Formula & Space group & System & Functional & Remark & Work function [eV] & expt. \\
\hline
tungsten (110) surface with a quarter of its top-layer atoms replaced by gold & - & - & RPBE & the added element's arrangement is assumed & 4.80 & - \\
Ru & P63/mmc & (20-23) surface, unreconstructed, terrace ending in a close pair of planes, vicinal to (10-11), second lowest-energy edge termination in PBEsol, whose least coordinated atom is Ru with 7 neighbours & RPBE on rescaled PBEsol geometries & not checked against measurements & 4.52 & Ru (hexagonal close packed, P63/mmc): work function = 4.71 eV \\
Cu(100) under 1.5% of biaxial compression & - & - & PBEsol & - & 4.67 & - \\
iridium (100) surface & #225 & reconstruction not included & RPBE on rescaled PBEsol geometries & not checked against measurements & 5.42 & Ir (fcc, Fm-3m): work function = 5.67 eV ((100) face, field emission retarding potential) \\